Simulation summary

Calculations on NiAs-type nickel bismuthide (+2% strain applied along the [0001] axis) with GGA-PBEsol yield a V/N of 19.0 Å³/atom.
With GGA-PBE, we obtain for B3N2P [Imm2] (remark: without LO-TO splitting) a highest optical phonon frequency at Γ of 984 cm^-1.
With GGA-PBEsol, we obtain for a 2D form of RuNiBr6 (remark: doubtful) an EA of 5.74 eV.
With GGA-PBEsol, we obtain for cubic NiRu [Pm-3m, #221] (at 1.5 GPa) a calculated Eg of 0.00 eV.
Calculations on monoclinic ZrVMoSi6 [P2, #3] with rev-vdW-DF2 yield an average DOS within approximately ±0.2 eV of the Fermi level of 0.365 states/eV per atom.
Calculations on BaSrHf2O6 [R3m] with LDA yield a me* of 0.45 m₀.
Calculations on trigonal Tl2LiFeF6 [P-3m1, #164] with PBE+U yield a V/N of 16.3 Å³/atom.
Calculations on rhombohedral Ga4PAs2Sb [R3m, #160] ((0001) in-plane biaxial strain of +1%) with GGA-PBEsol yield a relative change in the (0001) interplanar spacing of -0.486 %.
With GGA-PBEsol, we obtain for tetragonal Tl2SiBrI5 [I4mm, #107] a V/N of 34.3 Å³/atom.
Calculations on hexagonal ordered TaAs0.5P0.5 [P-6m2, #187] with GGA-PBE yield an average DOS within approximately ±0.2 eV of the Fermi level of 0.157 states/eV per atom.
With GGA-PBE, we obtain for tetragonal ordered Ba0.5Ca0.5F2 [P4/mmm, #123] a mass density of 4.121 g cm⁻³, an average distance from each atom to its closest neighbor of 2.495 Å, a cell length a of 4.126 Å, a lattice parameter c of 5.997 Å and a mean distance between the calcium site and the 8 closest atoms of 2.466 Å.
With GGA-PBEsol, we obtain for rhombohedral magnesium metastannate (MgSnO3) [R3c, #161] (-2% strain applied along the [0001] axis) (remark: without LO-TO splitting) a highest optical phonon frequency at Γ of 675 cm^-1.
With r2SCAN+D3(BJ), we obtain for demicheleite-(Cl) (bismuth thiochloride) [Pnma, #62] ((001) in-plane biaxial strain of +0.5%) an orientationally averaged effective hole mass (harmonic average) of 0.758 m₀, an E_strained − E_unstrained of 0.123 meV per atom and an average in-plane stress (tensile positive) of 0.188 GPa.
Calculations on Li4Cd2PbSn [R-3m] with SevenNet-l3i5 (machine-learned potential) (remark: without LO-TO splitting) yield a highest optical phonon frequency at Γ of 260 cm^-1.
Calculations on Sr6N2PSb [P4/mmm] with GGA-PBEsol yield a GH of 41.12 GPa, a Young's modulus E in the Hill approximation of 97.55 GPa, a stiffness matrix element C11 of 118.2 GPa, a stiffness matrix element C12 of 19.40 GPa and a stiffness matrix element C13 of 17.90 GPa.
With PBE+U, we obtain for orthorhombic Gd2TlSi3 [Fddd, #70] a V/N of 22.3 Å³/atom.